Calculations on a C dangling bond (backed by three Si) with added OH near the interface of Al2O3 on 4H-SiC(0001) (1.0 Å into the 4H-SiC from interface 2, the C face, (000-1), of 4H-SiC against Al2O3) with HSE (remark: one site in one model; involves a charge that breaks a bond of the interface's own; its depth differs with its charge; this method missed its lab check) yield an isotropic C-13 HFC of the atom with the most spin, q = -1 of 6.9 MHz.